First-principles data

r2SCAN+D3(BJ) run on YSiTe3 (P-31m) finished: theoretical bandgap energy = 1.1 eV
HSE12s run on GaSF, 2D sheet finished: theoretical largest spacing between adjacent energy levels near the Fermi level = 4.794 eV, theoretical occupied-unoccupied gap = 4.794 eV